First-principles data

hybrid DFT (HSE06) predicts that Mn_Ga–Sn_Ga in wurtzite GaN (q = 0, S = 5/2, approximately C1 symmetry) has a sum of Ga atomic spin populations of 0.10 electrons, a sum of Mn atomic spin populations of 4.56 electrons, a sum of N atomic spin populations of 0.33 electrons and a sum of Sn atomic spin populations of 0.01 electrons.